Simulation summary

1. decomposition of AlH₃(N(CH₃)₃)* to AlH₃* + N(CH₃)₃* on Mo(110) with a preadsorbed I layer of 5.3 nm⁻², A = 1.12 nm²: RPBE//rev-vdW-DF2 (remark: the layer rearranges into a higher form than its reference, and a lower one may exist; no saddle, and the path may rise further) energy of the proposed path's top relative to the gas-phase reactant -0.01 eV
2. the reaction SiFI3* → SiFI2* + I* on Si-terminated HfSi(210) (axes b < c < a): RPBE//rev-vdW-DF2 (remark: it probably has a faster way to split; no saddle, as the path falls straight to the products) energy of the proposed path's top relative to the gas-phase reactant -1.10 eV
3. dissociation of Ir(acac)(CO)₂* into Ir(CO)₂* and acac* on Ir(111) holding 11.2 Al adatoms per nm², 1.61 nm² cell, acac: acetylacetonate: RPBE//rev-vdW-DF2 (remark: the surface itself rearranges; the layer rearranges into a higher form than its reference, and a lower one may exist; the search may have missed a lower arrangement of the layer; no saddle was found on the path) energy of the proposed path's top relative to the gas-phase reactant -1.74 eV
4. reaction Ru(C6H6)(chd)* → Ru(C6H6)* + chd* on Al-terminated RuAl(100) precovered with 22.3 Ru per nm², 1.61 nm² cell, chd: 1,3-cyclohexadiene: RPBE//rev-vdW-DF2 (remark: the search may have missed a lower arrangement of the layer; no saddle, and the path may rise further) energy of the proposed path's top relative to the gas-phase reactant -2.47 eV
5. HCl_ads → Cl_ads + H_ads on NiAl(100), Al-terminated: optB88-vdW//rev-vdW-DF2 (remark: the same calculation in rev-vdW-DF2 missed its lab check; probably too high; no saddle, as the path falls straight to the products; a reactant or product has no intact minimum) energy of the proposed path's top relative to the gas-phase reactant -0.53 eV
6. surface reaction HBr(ads) → Br(ads) + H(ads) on Hf/N-terminated HfN(100): rev-vdW-DF2 (remark: this method missed its lab check; probably too high; no saddle, as the path falls straight to the products; a reactant or product has no intact minimum) energy of the proposed path's top relative to the gas-phase reactant -0.52 eV
7. Al(CH₃)Cl₂* fragmentation step giving AlCl₂* + CH₃* on an Co(0001) slab: RPBE//rev-vdW-DF2 (remark: the barrier may be far too high, as the path may not begin at the reactant's lowest pose; no saddle, as the path falls straight to the products) energy of the proposed path's top relative to the gas-phase reactant -0.16 eV
8. O₃* dissociating to O₂* + O* on Ru(10-15) at 2.4 Me-amd/nm², 1.69 nm² cell, Me-amd: N,N'-dimethylacetamidinate: RPBE//rev-vdW-DF2 (remark: no saddle, as the path falls straight to the products; a reactant or product has no intact minimum) energy of the proposed path's top relative to the gas-phase reactant -2.01 eV
9. reaction Cu(hfac)(vtms)* → Cu(hfac)* + vtms* on Al-terminated θ-CuAl2(001) precovered with 5.5 C2H5 per nm², 1.83 nm² cell, hfac: hexafluoroacetylacetonate, vtms: vinyltrimethylsilane, SiC5H12: RPBE//rev-vdW-DF2 (remark: the surface itself rearranges; no saddle was found on the path) energy of the proposed path's top relative to the gas-phase reactant 1.81 eV
10. decomposition of RuO₄* to RuO₃* + O* on Ru/Si-terminated RuSi(110) in the CsCl structure type, preloaded with 14.4 Si/nm², A = 0.97 nm²: rev-vdW-DF2 (remark: this method missed its lab check on clean surfaces' barriers; the surface itself rearranges; the barrier may be far too high, as the top wasn't joined to the reactant; no saddle, as the path falls straight to the products; further bonds break past the saddle) energy of the proposed path's top relative to the gas-phase reactant -7.42 eV
11. the reaction AlH3(N(CH3)3)* → AlH3* + N(CH3)3* on Rh(111) precovered with 2.5 Me-amd per nm², 1.57 nm² cell, Me-amd: N,N'-dimethylacetamidinate: rev-vdW-DF2 (remark: this method missed its lab check on clean surfaces' barriers; no saddle, and the path may rise further) energy of the proposed path's top relative to the gas-phase reactant -2.05 eV
12. surface reaction Si₂H₆_ad → SiH₃SiH₂_ad + H_ad on Si-terminated NbSi₂(10-12) in the presence of 9.1 coadsorbed Cl per nm², A = 1.53 nm²: optB88-vdW//rev-vdW-DF2 (remark: the same calculation in rev-vdW-DF2 missed its lab check on clean surfaces' barriers; the layer has a lower arrangement that the search missed; the surface itself rearranges; counts from the reactant's rearranged layer; the top may be too high, as its layer is in a higher form than the reactant's; the search may have missed a lower arrangement of the layer; may include a further rebuilding of the surface; the barrier may be far too high, as the top wasn't joined to the reactant; getting through the layer probably has a higher barrier; no saddle, as the path falls straight to the products) energy of the proposed path's top relative to the gas-phase reactant 0.72 eV